DFT results

r²SCAN predicts that orthorhombic V₄Cr₃Co (space group No. 47) has an average volume of vanadium atoms by Bader partitioning of 11.0 Å3, an average volume of chromium atoms by Bader partitioning of 13.5 Å3 and an average volume of cobalt atoms by Bader partitioning of 15.1 Å3.
r2SCAN+rVV10 gives rhombohedral Ba₂RhCu (space group No. 160) an average volume of barium atoms by Bader partitioning of 45.2 Å3, an average volume of rhodium atoms by Bader partitioning of 28.0 Å3 and an average volume of copper atoms by Bader partitioning of 19.7 Å3.
r²SCAN predicts that Y3PtGa3Ge2 (space group P-62m) has an average volume of yttrium atoms by Bader partitioning of 15.8 Å3, an average volume of platinum atoms by Bader partitioning of 25.0 Å3, an average volume of gallium atoms by Bader partitioning of 17.9 Å3 and an average volume of germanium atoms by Bader partitioning of 26.3 Å3.
r²SCAN gives tetragonal Y₂Ag₂Au (space group No. 139) an average volume of yttrium atoms by Bader partitioning of 15.8 Å3, an average volume of silver atoms by Bader partitioning of 23.5 Å3 and an average volume of gold atoms by Bader partitioning of 31.1 Å3.